With r2SCAN meta-GGA, we obtain for Ga$_{2}$Mn (space group #123) a net moment of 0.00 μB per atom. Calculations on P63/mmc MnSb(10-10) on R-3 Mo3Te4(11-20), fit 2 with r²SCAN+rVV10 yield a work of separation of 0.631 J/m², a shortest distance across of 2.75 Å and a contact potential of -0.491 eV. With HSE06 + spin-orbit coupling, we obtain for In$_{0.1875}$Al$_{0.5}$Ga$_{0.3125}$As/GaAs, coherently strained to (110)-oriented GaAs an electron barrier from the first layer into the second of -0.265 eV, a hole barrier from the first layer into the second of -0.171 eV, a calculated first layer's gap of 1.74 eV and a calculated second layer's gap of 1.30 eV. With an optimally tuned hybrid (PBE-based), we obtain for ClLaNb$_{2}$O$_{7}$Rb$_{2}$ (space group #123) a tuned share of exact exchange at short range of 51.7 % and a spread of the Wannier function that it's tuned on of 1.58 Å². Calculations on Mg$_{3}$P$_{2}$O$_{8}$(011) with a HfO$_{2}$(011) [Pbca] overlayer with r²SCAN+rVV10 yield a work of separation of 1.63 J/m², a shortest distance across of 1.90 Å and an interface dipole of -1.06 eV. With r²SCAN+rVV10, we obtain for Te$_{2}$O$_{5}$(001) with an AlP(110) overlayer a work of separation of 1.49 J/m², a shortest distance across of 1.77 Å and an interface dipole of 0.280 eV. With r²SCAN+rVV10 with HSE06 band edges, we obtain for hexagonal CdSe(11$\bar{2}$0)/CaSb$_{2}$O$_{6}$(10$\bar{1}$2) a valence offset (film less substrate) of 2.83 eV and a conduction offset (film less substrate) of -0.518 eV. Calculations on cubic ZnS(110) with a Sb$_{2}$Te(0001) overlayer with r²SCAN+rVV10 (remark: this method failed a lab check: work of separation) yield a work of separation of 0.314 J/m². Calculations on I4/mmm In(110) on Fd-3m YIr2(100) with r²SCAN+rVV10 yield a work of separation of 2.70 J/m², a shortest distance across of 2.68 Å and a contact potential of -0.705 eV. Calculations on cubic CdS(110) with a Sb$_{2}$Se$_{3}$(100) overlayer with r²SCAN+rVV10 yield a work of separation of 0.357 J/m², a shortest distance across of 3.01 Å and an interface dipole of -0.562 eV. Calculations on Nb$_{2}$C(100)/Na$_{3}$As(10$\bar{1}$0) with r²SCAN+rVV10 with HSE06 band edges (remark: this method failed a lab check: a barrier's change between two metals on one substrate) yield an electron barrier of -0.937 eV and a hole barrier of 1.65 eV. Calculations on CaHBr(001)/GaAs(110) with r²SCAN+rVV10 with HSE06 band edges yield a valence offset (film less substrate) of -2.37 eV and a conduction offset (film less substrate) of 1.48 eV. Calculations on Ag(111)/Na$_{2}$O(111) with r²SCAN+rVV10 with HSE06 band edges (remark: this method failed a lab check: a barrier's change between two metals on one substrate) yield an electron barrier of 2.26 eV and a hole barrier of 1.33 eV. With r²SCAN+rVV10 with HSE06 band edges, we obtain for hexagonal MoTe$_{2}$(0001)/Na$_{2}$S(111) a valence offset (film less substrate) of 0.221 eV and a conduction offset (film less substrate) of -2.16 eV. Calculations on GaP(111)B/CaZn$_{2}$P$_{2}$(0001) with r²SCAN+rVV10 with HSE06 band edges yield a valence offset (film less substrate) of -0.730 eV and a conduction offset (film less substrate) of -0.0146 eV. With r2SCAN meta-GGA, we obtain for Al$_{2}$As$_{4}$Ca$_{3}$ (space group #15) a bulk modulus of 55 GPa.